Relaxed structures from a DFT study of interstitial H near the interface of HfO2 on Ga-terminated GaAs(001)

They can include metastable forms and reference structures, such as a clean host or a free molecule. Learned potentials proposed many of the starting structures, and made any amorphous part.

A periodic cell (As40Ga48H3Hf38O87, net moment 1 μB), relaxed in r2SCAN:
216
Lattice="11.3358 0 0 0 11.3358 0 0.2078 -0.655 27.7449" pbc="T T T"
Ga 8.313 0.365 0.231
Ga 5.518 8.312 0.229
Ga 3.353 10.855 0.178
Ga 5.916 2.682 0.425
Ga 11.065 3.053 0.374
Ga 2.517 5.542 0.449
Ga 0.395 8.157 0.57
Ga 8.682 5.571 0.775
As 7.209 9.761 1.508
As 4.326 1.29 1.62
As 4.211 6.882 1.74
As 1.671 9.822 1.746
As 9.942 1.37 1.755
As 1.349 4.068 1.896
As 7.148 4.138 1.948
As 10.123 7.034 2.008
Ga 5.767 11.139 2.992
Ga 0.145 11.254 3.078
Ga 2.927 2.666 3.156
Ga 5.704 5.616 3.217
Ga 2.902 8.332 3.235
Ga 8.596 8.528 3.175
Ga 8.582 2.703 3.309
Ga 0.101 5.548 3.396
As 4.352 9.794 4.546
As 1.507 1.292 4.589
As 4.302 4.161 4.591
As 7.175 7.042 4.577
As 10.076 9.878 4.577
As 7.009 1.121 4.731
As 9.975 4.13 4.725
As 1.535 6.977 4.727
H 6.059 0.2 5.672
Ga 2.94 -0.127 6.001
Ga 5.733 2.807 6.044
Ga 5.767 8.431 6.016
Ga 8.689 -0.109 6.067
Ga 0.12 2.717 6.052
Ga 2.953 5.563 6.092
Ga 8.557 5.611 6.051
Ga 0.096 8.434 6.05
As 4.342 1.325 7.418
As 9.997 7.014 7.443
As 7.199 9.823 7.436
As 10.05 1.33 7.498
As 1.525 4.131 7.457
As 7.17 4.183 7.493
As 4.376 7.005 7.475
As 1.518 9.831 7.482
Ga 5.773 -0.081 8.835
Ga 0.081 5.559 8.816
Ga 0.1 -0.1 8.931
Ga 2.964 2.732 8.852
Ga 8.607 2.74 8.903
Ga 5.763 5.602 8.93
Ga 2.934 8.4 8.903
Ga 8.568 8.406 8.861
As 1.579 1.34 10.277
As 7.174 1.303 10.297
As 4.338 4.15 10.306
As 10.028 4.191 10.297
As 1.5 6.913 10.255
As 7.183 7.036 10.331
As 4.381 9.848 10.285
As 9.938 9.818 10.29
Ga 0.206 2.799 11.647
Ga 11.352 8.318 11.584
Ga 2.984 -0.06 11.71
Ga 5.776 2.739 11.703
Ga 8.609 5.62 11.715
Ga 8.487 -0.166 11.789
Ga 2.896 5.523 11.75
Ga 5.773 8.467 11.762
As 10.097 1.348 12.908
As 1.511 9.705 12.86
As 7.176 4.227 13.122
As 4.334 7.007 13.068
As 4.392 1.373 13.186
As 9.964 7.018 13.176
As 1.522 4.111 13.264
As 7.062 9.803 13.362
Ga 11.18 10.885 14.073
Ga 8.602 2.641 14.245
Ga 2.774 8.303 14.4
Ga 5.575 5.492 14.491
Ga 0.27 5.828 14.495
Ga 6.004 0.317 14.717
Ga 3.265 2.982 14.654
Ga 8.701 8.501 14.711
O 7.578 1.284 14.913
O 9.828 9.952 14.953
O 1.627 6.984 15.07
O 4.29 4.389 15.319
H 3.319 9.278 15.476
O 0.6 -0.152 15.738
O 9.056 2.976 16.036
O 3.134 1.998 16.167
O 5.937 6.088 16.203
O 11.119 5.421 16.263
O 8.207 7.807 16.388
O 5.848 0.794 16.528
O 10.872 8.089 16.5
O 5.464 9.098 16.83
Hf 1.689 0.894 17.04
Hf 7.853 1.457 17.013
Hf 10.499 10.17 16.955
O 0.776 2.741 17.145
Hf 1.372 6.977 17.134
O 8.782 -0.2 17.202
O 3.441 7.243 17.156
O 3.365 -0.236 17.276
Hf 10.418 3.81 17.284
Hf 4.227 5.244 17.272
Hf 6.4 7.58 17.505
O 2.196 5.12 17.625
O 1.642 8.97 17.759
Hf 9.704 7.332 17.921
Hf 3.736 9.236 17.859
Hf 4.585 1.406 18.004
O 11.392 0.265 18.191
O 4.08 3.474 18.282
O 9.251 5.306 18.298
O 6.592 2.043 18.604
O 9.204 2.319 18.551
O 5.328 6.086 18.724
O 10.294 9.155 18.756
Hf 1.976 3.54 18.863
O 0.189 6.918 18.876
O 7.896 7.824 18.928
O 2.48 1.528 18.978
O 11.268 3.87 19.193
O 4.953 0.076 19.416
O 5.011 8.495 19.353
Hf 0.876 8.962 19.666
Hf 10.591 1.123 19.842
O 2.538 7.331 20.043
O 2.731 10.064 20.007
Hf 9.624 4.709 20.187
Hf 7.659 2.124 20.303
O 8.822 0.446 20.424
O 2.282 4.592 20.574
Hf 4.512 6.762 20.553
O 0.22 10.733 20.658
O 7.716 4.121 20.837
Hf 4.878 10.006 20.815
Hf 7.924 8.055 20.875
O 0.802 1.874 21.042
Hf 2.324 0.437 21.109
O 9.727 2.745 21.074
O 9.27 6.543 21.094
O 5.035 4.759 21.298
O 6.769 9.694 21.335
O 6.439 6.811 21.357
O 11.152 5.083 21.539
Hf 1.446 6.387 21.485
O 0.454 8.176 21.518
O 9.253 9.404 21.634
O 3.506 2.175 21.697
O 6.749 1.177 21.828
O 4.373 8.346 21.971
O 4.125 -0.098 22.196
Hf 3.4 4.06 22.226
Hf 8.081 -0.367 22.287
Hf 11.262 3.117 22.445
Hf 6.68 4.96 22.429
O 3.225 6.215 22.427
Hf 11.076 9.864 22.623
O 1.615 10.766 22.736
O 9.914 0.205 23.147
Hf 10.041 6.311 23.085
O 1.638 3.887 23.215
O 7.982 6.268 23.33
Hf 4.715 1.461 23.387
O 9.91 4.241 23.543
O 0.689 6.423 23.522
O 6.366 3.072 23.57
O 10.113 8.318 23.728
Hf 4.163 7.641 23.858
O 0.348 1.973 24.022
O 5.562 5.653 24.045
O 7.693 10.281 24.111
O 3.912 3.417 24.19
O 4.361 9.767 24.449
O 2.993 1.117 24.509
O 2.297 8.3 24.522
O 6.057 8.011 24.555
Hf 2.426 10.39 24.673
O 5.905 0.716 24.833
O 11.502 10.228 24.766
Hf 10.563 0.712 25.143
Hf 1.926 2.923 25.077
O 3.344 6.132 25.236
O 9.143 2.16 25.302
Hf 7.135 2.363 25.32
O 9.628 6.286 25.288
Hf 7.402 6.537 25.285
Hf 6.182 9.863 25.3
Hf 1.398 6.577 25.411
O 7.763 4.402 25.51
Hf 9.859 4.254 25.57
O 0.615 4.574 25.577
Hf 9.9 8.799 25.625
Hf 4.753 4.701 25.683
O 7.992 8.352 26.129
O 0.517 1.799 26.456
O 11.424 7.92 26.549
O 9.588 10.679 26.473
O 5.739 3.071 26.64
O 2.454 10.616 26.597
O 3.099 3.873 26.653
O 5.857 6.24 26.686
O 7.311 0.921 27.205
O 5.085 9.263 27.169
H 8.221 5.895 27.496
O 1.767 6.3 27.517
O 10.03 3.728 27.578

A periodic cell (As40Ga48H3Hf38O87, charge +1), relaxed in r2SCAN:
216
Lattice="11.3358 0 0 0 11.3358 0 0.2078 -0.655 27.7449" pbc="T T T"
Ga 3.333 10.849 0.148
Ga 8.309 0.36 0.226
Ga 5.507 8.311 0.218
Ga 5.908 2.677 0.409
Ga 11.067 3.069 0.357
Ga 2.517 5.55 0.437
Ga 0.394 8.168 0.56
Ga 8.679 5.599 0.752
As 7.186 9.775 1.524
As 4.281 1.302 1.585
As 9.956 1.369 1.735
As 4.212 6.884 1.742
As 1.671 9.827 1.749
As 1.339 4.086 1.889
As 7.152 4.155 1.916
As 10.117 7.053 2.005
Ga 5.692 11.145 2.958
Ga 0.156 -0.064 3.075
Ga 2.908 2.678 3.137
Ga 8.652 2.767 3.238
Ga 5.699 5.604 3.211
Ga 2.912 8.342 3.23
Ga 8.563 8.518 3.17
Ga 0.099 5.566 3.384
As 6.929 1.449 4.38
As 1.519 1.288 4.589
As 4.278 4.163 4.587
As 7.173 7.021 4.576
As 4.36 9.809 4.566
As 10.09 9.844 4.563
As 9.99 4.14 4.727
As 1.546 6.978 4.719
H 7.601 0.444 5.325
Ga 2.929 -0.14 6.012
Ga 0.141 2.714 6.035
Ga 5.679 2.793 6.042
Ga 5.764 8.403 6.001
Ga 2.946 5.563 6.096
Ga 8.546 5.593 6.057
Ga 0.112 8.4 6.062
Ga 8.935 10.975 6.346
As 4.35 1.29 7.419
As 9.996 6.99 7.447
As 10.091 1.358 7.547
As 1.531 4.119 7.461
As 7.159 4.145 7.478
As 4.378 6.996 7.478
As 1.518 9.814 7.492
As 7.168 9.777 7.48
Ga 0.086 5.542 8.828
Ga 5.772 -0.08 8.877
Ga 2.979 2.723 8.855
Ga 8.585 2.736 8.936
Ga 5.763 5.578 8.926
Ga 2.938 8.385 8.915
Ga 8.585 8.363 8.9
Ga 0.133 -0.117 8.975
As 1.603 1.335 10.292
As 7.178 1.29 10.324
As 4.343 4.137 10.31
As 10.03 4.179 10.304
As 1.502 6.899 10.26
As 7.176 7.006 10.34
As 4.382 9.831 10.297
As 9.942 9.807 10.303
Ga 11.358 8.303 11.596
Ga 2.994 -0.074 11.734
Ga 5.773 2.731 11.723
Ga 0.209 2.786 11.657
Ga 8.611 5.604 11.732
Ga 8.492 -0.184 11.817
Ga 2.897 5.511 11.758
Ga 5.776 8.451 11.777
As 10.103 1.335 12.914
As 1.515 9.691 12.865
As 7.176 4.213 13.132
As 4.334 6.993 13.072
As 4.395 1.361 13.2
As 9.966 7.007 13.18
As 1.523 4.101 13.265
As 7.063 9.787 13.374
Ga 11.188 10.873 14.082
Ga 8.603 2.624 14.252
Ga 2.778 8.292 14.412
Ga 5.575 5.482 14.499
Ga 0.271 5.818 14.499
Ga 6.003 0.302 14.736
Ga 3.262 2.974 14.663
Ga 8.71 8.489 14.723
O 7.58 1.265 14.913
O 9.829 9.946 14.952
O 1.624 6.979 15.069
O 4.286 4.383 15.32
H 3.329 9.282 15.467
O 0.607 -0.163 15.742
O 9.056 2.965 16.035
O 3.134 1.987 16.169
O 5.933 6.082 16.205
O 11.121 5.409 16.259
O 8.203 7.797 16.389
O 5.85 0.785 16.539
O 10.862 8.079 16.501
O 5.456 9.093 16.827
Hf 1.691 0.885 17.049
Hf 7.856 1.448 17.019
Hf 10.5 10.163 16.962
O 0.776 2.733 17.147
Hf 1.364 6.97 17.137
O 3.432 7.238 17.148
O 8.782 -0.211 17.203
O 3.372 -0.241 17.292
Hf 10.417 3.801 17.286
Hf 4.223 5.241 17.276
Hf 6.397 7.578 17.505
O 2.193 5.115 17.625
O 1.633 8.967 17.756
Hf 9.699 7.327 17.928
Hf 3.727 9.224 17.86
Hf 4.586 1.408 18.016
O 11.39 0.26 18.193
O 4.077 3.472 18.285
O 9.248 5.301 18.295
O 9.206 2.312 18.549
O 6.595 2.044 18.604
O 5.321 6.093 18.724
O 10.292 9.15 18.759
Hf 1.97 3.537 18.864
O 0.185 6.912 18.879
O 7.891 7.828 18.927
O 2.476 1.526 18.983
O 11.266 3.869 19.193
O 5.009 8.505 19.354
O 4.942 0.115 19.46
Hf 0.874 8.963 19.668
Hf 10.587 1.12 19.844
O 2.537 7.333 20.039
O 2.729 10.062 20.006
Hf 9.622 4.71 20.186
Hf 7.654 2.125 20.308
O 8.815 0.448 20.427
O 2.278 4.592 20.574
Hf 4.509 6.766 20.554
O 0.216 10.732 20.657
O 7.713 4.124 20.835
Hf 4.875 10.009 20.821
Hf 7.922 8.063 20.873
O 0.801 1.873 21.042
Hf 2.328 0.442 21.1
O 9.724 2.746 21.072
O 9.266 6.547 21.09
O 5.032 4.765 21.295
O 6.765 9.698 21.344
O 6.437 6.818 21.356
O 11.15 5.085 21.538
Hf 1.446 6.388 21.482
O 0.45 8.175 21.519
O 9.25 9.41 21.634
O 3.512 2.175 21.696
O 6.746 1.182 21.839
O 4.37 8.349 21.975
O 4.115 -0.105 22.212
Hf 3.399 4.062 22.219
Hf 8.079 -0.363 22.29
Hf 11.261 3.119 22.44
Hf 6.68 4.97 22.42
O 3.224 6.216 22.425
Hf 11.072 9.866 22.619
O 1.607 10.775 22.733
O 9.914 0.215 23.144
Hf 10.04 6.316 23.077
O 1.638 3.887 23.213
O 7.982 6.27 23.33
Hf 4.716 1.462 23.381
O 9.908 4.244 23.539
O 0.687 6.422 23.521
O 6.369 3.087 23.57
O 10.109 8.318 23.724
Hf 4.168 7.642 23.857
O 0.346 1.979 24.025
O 5.563 5.663 24.044
O 7.711 10.28 24.122
O 3.913 3.421 24.187
O 2.996 1.12 24.514
O 2.298 8.302 24.512
O 4.365 9.767 24.461
O 6.065 8.017 24.553
Hf 2.43 10.393 24.653
O 5.916 0.72 24.825
O 11.493 10.227 24.76
Hf 10.562 0.712 25.133
Hf 1.928 2.926 25.071
O 3.344 6.133 25.239
O 9.144 2.163 25.309
Hf 7.138 2.373 25.306
O 9.627 6.292 25.291
Hf 7.403 6.542 25.282
Hf 6.194 9.867 25.299
Hf 1.398 6.585 25.402
O 7.765 4.41 25.522
Hf 9.864 4.259 25.559
O 0.618 4.58 25.581
Hf 9.895 8.802 25.618
Hf 4.754 4.701 25.672
O 7.987 8.36 26.143
O 0.519 1.804 26.456
O 11.422 7.926 26.547
O 9.593 10.68 26.483
O 5.739 3.068 26.634
O 2.419 10.604 26.585
O 3.104 3.875 26.657
O 5.855 6.243 26.689
O 7.3 0.904 27.211
O 5.078 9.266 27.176
H 8.213 5.94 27.502
O 1.771 6.314 27.519
O 10.027 3.744 27.58

A periodic cell (As40Ga48H3Hf38O87, charge +1), relaxed in r2SCAN:
216
Lattice="11.3358 0 0 0 11.3358 0 0.2078 -0.655 27.7449" pbc="T T T"
Ga 8.314 0.352 0.221
Ga 5.525 8.308 0.217
Ga 3.376 10.855 0.176
Ga 5.917 2.662 0.405
Ga 11.073 3.053 0.355
Ga 2.526 5.533 0.435
Ga 0.406 8.154 0.558
Ga 8.687 5.577 0.752
As 7.2 9.769 1.523
As 4.349 1.275 1.641
As 9.948 1.371 1.731
As 4.221 6.873 1.731
As 1.688 9.82 1.728
As 1.359 4.06 1.884
As 7.163 4.13 1.906
As 10.133 7.028 1.992
Ga 5.809 11.169 3.045
Ga 0.157 11.252 3.035
Ga 2.931 2.654 3.138
Ga 8.599 8.518 3.141
Ga 5.704 5.572 3.184
Ga 2.915 8.334 3.212
Ga 8.597 2.716 3.263
Ga 0.114 5.545 3.371
As 7.178 7.003 4.532
As 4.358 9.811 4.546
As 10.093 9.867 4.529
As 1.504 1.281 4.572
As 7.159 1.256 4.584
As 4.321 4.117 4.586
As 9.984 4.124 4.693
As 1.553 6.971 4.704
Ga 8.706 -0.049 5.934
Ga 5.706 8.341 5.935
Ga 0.106 2.699 6.027
Ga 5.785 2.73 5.992
Ga 8.55 5.581 6.021
Ga 0.094 8.417 6.018
Ga 2.902 11.175 5.987
Ga 2.958 5.534 6.064
As 7.4 9.609 7.187
As 4.296 1.343 7.371
As 1.51 4.124 7.429
As 10.018 6.968 7.409
As 10.023 1.318 7.475
As 7.151 4.161 7.461
As 4.357 6.984 7.469
As 1.486 9.82 7.471
H 6.597 10.558 8.082
Ga 2.931 2.759 8.842
Ga 0.084 5.538 8.807
Ga 0.077 -0.098 8.916
Ga 8.601 2.758 8.87
Ga 5.754 5.582 8.911
Ga 8.639 8.33 8.873
Ga 2.892 8.383 8.872
Ga 5.441 0.218 9.154
As 1.479 6.91 10.249
As 1.561 1.339 10.262
As 7.188 1.358 10.347
As 4.323 4.153 10.298
As 10.016 4.188 10.288
As 7.17 7.025 10.31
As 4.307 9.806 10.33
As 9.919 9.826 10.281
Ga 0.195 2.803 11.644
Ga 11.332 8.32 11.58
Ga 5.755 2.788 11.747
Ga 2.875 5.523 11.746
Ga 8.604 5.622 11.717
Ga 8.466 -0.187 11.812
Ga 2.921 -0.054 11.754
Ga 5.78 8.454 11.771
As 10.079 1.348 12.892
As 1.473 9.692 12.88
As 4.321 7.001 13.047
As 7.177 4.248 13.146
As 4.366 1.387 13.183
As 9.955 7.025 13.176
As 1.5 4.124 13.263
As 7.041 9.796 13.368
Ga 11.139 10.883 14.076
Ga 8.594 2.633 14.254
Ga 2.784 8.303 14.406
Ga 5.567 5.518 14.499
Ga 0.262 5.85 14.516
Ga 5.989 0.334 14.7
Ga 3.248 3.009 14.658
Ga 8.687 8.496 14.725
O 7.585 1.258 14.9
O 9.783 9.966 14.954
O 1.643 6.982 15.079
O 4.283 4.41 15.309
H 3.372 9.293 15.429
O 0.556 -0.132 15.728
O 9.036 2.971 16.04
O 3.116 2.029 16.165
O 5.925 6.117 16.201
O 11.084 5.443 16.265
O 8.201 7.811 16.392
O 5.817 0.843 16.488
O 10.885 8.118 16.493
O 5.473 9.14 16.855
Hf 1.65 0.919 17.02
Hf 7.824 1.459 17.023
Hf 10.468 10.187 16.963
O 0.765 2.771 17.117
Hf 1.406 7.019 17.149
O 3.321 -0.215 17.182
O 8.742 -0.197 17.211
O 3.471 7.279 17.187
Hf 10.4 3.822 17.282
Hf 4.223 5.261 17.274
Hf 6.374 7.598 17.53
O 2.193 5.142 17.623
O 1.669 8.998 17.776
Hf 9.712 7.331 17.902
Hf 3.766 9.329 17.913
Hf 4.546 1.39 17.969
O 11.36 0.295 18.181
O 4.068 3.475 18.269
O 9.253 5.312 18.303
O 6.544 1.98 18.634
O 9.159 2.333 18.56
O 5.339 6.058 18.728
O 10.29 9.161 18.75
Hf 1.977 3.548 18.849
O 0.198 6.935 18.866
O 7.905 7.818 18.921
O 2.473 1.523 18.955
O 4.915 -0.135 19.219
O 11.257 3.846 19.188
O 5.041 8.452 19.367
Hf 0.871 8.962 19.667
Hf 10.583 1.137 19.85
O 2.538 7.329 20.048
O 2.72 10.058 20.018
Hf 9.62 4.705 20.189
Hf 7.646 2.124 20.304
O 8.818 0.453 20.433
Hf 4.514 6.747 20.547
O 2.282 4.594 20.563
O 0.217 10.742 20.656
O 7.712 4.12 20.829
Hf 4.886 9.984 20.812
Hf 7.924 8.05 20.866
O 0.801 1.877 21.043
Hf 2.303 0.426 21.121
O 9.725 2.747 21.083
O 9.268 6.54 21.093
O 5.04 4.748 21.299
O 6.772 9.689 21.339
O 6.44 6.807 21.358
O 11.156 5.084 21.533
Hf 1.451 6.388 21.486
O 0.449 8.174 21.52
O 9.252 9.403 21.631
O 3.499 2.173 21.678
O 6.718 1.158 21.812
O 4.372 8.345 21.964
O 4.134 -0.086 22.148
Hf 3.399 4.055 22.213
Hf 8.081 -0.372 22.285
Hf 11.265 3.122 22.444
Hf 6.686 4.964 22.424
O 3.23 6.21 22.426
Hf 11.074 9.859 22.624
O 1.62 10.751 22.74
O 9.914 0.2 23.149
Hf 10.044 6.316 23.079
O 1.643 3.887 23.215
O 7.987 6.271 23.331
Hf 4.731 1.462 23.362
O 9.91 4.245 23.538
O 0.692 6.425 23.523
O 6.385 3.068 23.556
O 10.112 8.319 23.727
Hf 4.168 7.639 23.853
O 0.35 1.97 24.018
O 5.574 5.652 24.045
O 7.701 10.275 24.113
O 3.927 3.409 24.175
O 4.366 9.777 24.429
O 3 1.111 24.485
O 2.311 8.298 24.534
O 6.056 8.012 24.561
Hf 2.43 10.389 24.68
O 5.911 0.718 24.815
O 11.508 10.224 24.767
Hf 10.566 0.707 25.136
Hf 1.937 2.912 25.065
O 3.352 6.122 25.231
O 9.15 2.158 25.306
Hf 7.143 2.364 25.305
O 9.633 6.288 25.289
Hf 7.405 6.537 25.282
Hf 6.183 9.871 25.292
Hf 1.406 6.569 25.406
O 7.766 4.401 25.513
Hf 9.868 4.255 25.56
O 0.621 4.569 25.574
Hf 9.901 8.79 25.625
Hf 4.761 4.694 25.671
O 7.995 8.348 26.14
O 0.53 1.79 26.45
O 11.433 7.916 26.545
O 9.596 10.67 26.474
O 5.742 3.057 26.63
O 3.107 3.863 26.645
O 2.479 10.636 26.602
O 5.861 6.233 26.688
O 7.3 0.889 27.192
O 5.094 9.26 27.166
H 8.226 5.919 27.497
O 1.777 6.294 27.516
O 10.04 3.731 27.572

A periodic cell (As40Ga48H3Hf38O87, charge +1), relaxed in r2SCAN:
216
Lattice="11.3358 0 0 0 11.3358 0 0.2078 -0.655 27.7449" pbc="T T T"
Ga 8.302 0.366 0.227
Ga 5.522 8.323 0.222
Ga 3.361 10.865 0.18
Ga 5.913 2.689 0.421
Ga 11.065 3.064 0.357
Ga 2.516 5.545 0.436
Ga 0.395 8.167 0.562
Ga 8.682 5.592 0.755
As 7.187 9.788 1.54
As 4.339 1.29 1.638
As 9.943 1.38 1.727
As 4.215 6.881 1.723
As 1.665 9.831 1.744
As 1.346 4.075 1.885
As 7.16 4.157 1.926
As 10.122 7.046 2.002
Ga 2.916 2.663 3.13
Ga 0.106 11.245 3.057
Ga 5.787 11.192 3.063
Ga 5.707 5.619 3.199
Ga 2.908 8.33 3.204
Ga 8.585 8.532 3.16
Ga 8.605 2.727 3.259
Ga 0.103 5.558 3.377
As 4.336 9.797 4.543
As 1.468 1.297 4.556
As 7.16 1.293 4.582
As 4.295 4.157 4.566
As 7.16 7.052 4.573
As 10.029 9.891 4.583
As 9.975 4.142 4.703
As 1.534 6.987 4.71
Ga 2.819 11.146 5.94
Ga 8.589 -0.08 6.029
Ga 0.073 2.685 6.029
Ga 5.791 2.818 5.951
Ga 8.54 5.605 6.026
Ga 0.062 8.425 6.022
Ga 5.752 8.438 6.016
Ga 2.969 5.575 6.063
H 5.338 0.335 6.454
As 4.419 1.193 7.301
As 1.512 4.128 7.403
As 9.992 6.99 7.424
As 10.004 1.311 7.476
As 7.168 4.166 7.477
As 4.368 7.005 7.468
As 1.479 9.795 7.485
As 7.193 9.81 7.454
Ga 0.071 5.555 8.816
Ga 5.808 -0.145 8.942
Ga 11.387 -0.123 8.895
Ga 8.605 2.733 8.897
Ga 5.778 5.612 8.894
Ga 2.922 8.383 8.9
Ga 8.584 8.387 8.852
Ga 2.768 2.942 9.068
As 1.564 1.276 10.275
As 7.19 1.305 10.322
As 4.39 4.171 10.331
As 10.029 4.176 10.292
As 1.495 6.9 10.254
As 7.188 7.023 10.322
As 4.36 9.809 10.314
As 9.93 9.805 10.294
Ga 11.345 8.306 11.588
Ga 2.995 -0.085 11.747
Ga 5.788 2.712 11.741
Ga 0.199 2.791 11.656
Ga 8.611 5.61 11.718
Ga 8.489 -0.186 11.811
Ga 2.886 5.533 11.772
Ga 5.784 8.441 11.776
As 10.103 1.329 12.913
As 1.506 9.684 12.864
As 7.182 4.22 13.13
As 4.343 6.993 13.078
As 4.388 1.361 13.202
As 9.962 7.009 13.178
As 1.522 4.103 13.261
As 7.064 9.784 13.372
Ga 11.184 10.866 14.085
Ga 8.606 2.627 14.252
Ga 2.78 8.292 14.414
Ga 5.581 5.482 14.508
Ga 0.269 5.827 14.502
Ga 6.008 0.3 14.73
Ga 3.261 2.981 14.666
Ga 8.707 8.487 14.732
O 7.587 1.262 14.905
O 9.823 9.946 14.953
O 1.629 6.978 15.071
O 4.288 4.385 15.319
H 3.345 9.289 15.451
O 0.601 -0.163 15.741
O 9.055 2.967 16.034
O 3.131 1.99 16.164
O 5.932 6.088 16.21
O 11.121 5.407 16.255
O 8.2 7.8 16.396
O 5.848 0.797 16.524
O 10.864 8.081 16.502
O 5.456 9.104 16.842
Hf 1.686 0.889 17.047
Hf 7.854 1.45 17.02
Hf 10.497 10.164 16.966
O 0.779 2.737 17.143
Hf 1.372 6.978 17.144
O 8.778 -0.21 17.202
O 3.439 7.25 17.161
O 3.364 -0.24 17.265
Hf 10.418 3.802 17.288
Hf 4.223 5.244 17.28
Hf 6.388 7.583 17.521
O 2.194 5.119 17.63
O 1.637 8.973 17.76
Hf 9.698 7.329 17.931
Hf 3.732 9.245 17.886
Hf 4.583 1.397 18.006
O 11.387 0.264 18.193
O 4.077 3.469 18.28
O 9.253 5.302 18.296
O 9.203 2.313 18.546
O 6.59 2.031 18.609
O 5.323 6.081 18.729
O 10.294 9.152 18.761
Hf 1.976 3.536 18.867
O 0.187 6.915 18.877
O 7.891 7.827 18.934
O 2.483 1.522 18.977
O 11.267 3.864 19.192
O 4.956 0.042 19.391
O 5.019 8.485 19.362
Hf 0.877 8.961 19.673
Hf 10.589 1.121 19.847
O 2.534 7.335 20.043
O 2.732 10.061 20.004
Hf 9.623 4.709 20.188
Hf 7.656 2.123 20.308
O 8.819 0.446 20.428
O 2.284 4.595 20.571
Hf 4.509 6.759 20.561
O 0.223 10.734 20.66
O 7.715 4.122 20.836
Hf 4.883 10.002 20.823
Hf 7.922 8.056 20.882
O 0.804 1.876 21.04
Hf 2.32 0.434 21.113
O 9.726 2.744 21.072
O 9.27 6.545 21.089
O 5.036 4.757 21.3
O 6.435 6.811 21.359
O 6.768 9.692 21.353
O 11.152 5.084 21.537
Hf 1.446 6.386 21.486
O 0.449 8.173 21.521
O 9.252 9.407 21.637
O 3.504 2.175 21.694
O 6.743 1.175 21.83
O 4.368 8.347 21.974
O 4.125 -0.096 22.19
Hf 3.4 4.059 22.223
Hf 8.083 -0.366 22.293
Hf 11.261 3.119 22.443
Hf 6.682 4.962 22.428
O 3.226 6.215 22.427
Hf 11.076 9.863 22.627
O 1.617 10.762 22.74
O 9.917 0.209 23.146
Hf 10.041 6.317 23.081
O 1.637 3.889 23.213
O 7.982 6.275 23.327
Hf 4.716 1.463 23.383
O 9.906 4.245 23.537
O 0.689 6.424 23.521
O 6.369 3.077 23.569
O 10.113 8.32 23.731
Hf 4.163 7.645 23.86
O 0.345 1.976 24.021
O 5.566 5.659 24.047
O 7.707 10.283 24.123
O 3.914 3.419 24.187
O 2.993 1.119 24.506
O 2.297 8.304 24.528
O 4.36 9.772 24.45
O 6.059 8.018 24.554
Hf 2.426 10.394 24.678
O 5.909 0.719 24.828
O 11.501 10.232 24.77
Hf 10.56 0.714 25.139
Hf 1.927 2.925 25.072
O 3.343 6.133 25.237
O 9.142 2.164 25.306
Hf 7.135 2.369 25.316
O 9.626 6.29 25.287
Hf 7.401 6.543 25.282
Hf 6.184 9.87 25.298
Hf 1.396 6.581 25.407
O 7.761 4.409 25.516
Hf 9.861 4.258 25.561
O 0.615 4.577 25.577
Hf 9.892 8.803 25.625
Hf 4.754 4.704 25.677
O 7.986 8.355 26.143
O 0.521 1.801 26.452
O 11.42 7.925 26.548
O 9.585 10.681 26.478
O 5.735 3.072 26.639
O 2.461 10.629 26.605
O 3.099 3.873 26.651
O 5.857 6.247 26.688
O 7.3 0.92 27.207
O 5.088 9.274 27.173
H 8.222 5.932 27.497
O 1.766 6.306 27.518
O 10.031 3.741 27.575
